Simulation summary

| formula | space group | system | theory | remark | result |
|---|---|---|---|---|---|
| GaN | - | beryllium at an interstitial site | DFT-HSE06 | shallow levels aren't counted | stable charge state for all Fermi levels in the gap 2 e |
| CuTe2 (110) surface | Pa-3 | terminated by a half layer of Te over CuTe, Te and CuTe | DFT-r2SCAN | - | outward relaxation of surface Te atoms relative to the slab center 0.03 angstrom |